Simulation summary

* V_In near the HfO₂/In-terminated InAs(001) interface, 1.0 Å into the InAs from interface 2, the lower cation-terminated (001) face of InAs against HfO2, at a site bonded to 2 As + 2 O: DFT-r2SCAN (remark: one site in one model; one charge is only metastable; the defect moves or rebonds away from this site; includes a wider rearrangement of the stack; the same calculation in HSE06 missed its lab check) (-1/-2) charge transition level above the VBM of InAs 1.46 eV, (-1/-3) charge transition level above the VBM of InAs 0.90 eV